r2SCAN-L predicts that the (110) surface of YZrCo2 (P4/mmm) (9.0 Å film) (remark: doubtful: it includes the strain energy of another functional's geometry) has a surface energy of 1.78 J/m2.